Computed values

- non-polar orthorhombic (Pbcn) HfO2 with Ni on 3.12% of the cation sites and compensating vacancies on 1.56% of the O sites, stress-free, one quasi-random Hf31NiO63 cell: r2SCAN+rVV10 mean atomic charge of Ni from Bader analysis 1.30 e, mean atomic charge of Hf from Bader analysis 2.73 e, mean atomic charge of O from Bader analysis -1.37 e
- full-Heusler LiRhGa$_2$: PBEsol + Boltzmann transport (remark: the same calculation in r2SCAN missed its lab check) phonon-limited electrical resistivity at 295 K 16.1 micro-ohm cm, phonon-limited electrical resistivity at 373 K 20.5 micro-ohm cm, phonon-limited electrical resistivity at 673 K 37.4 micro-ohm cm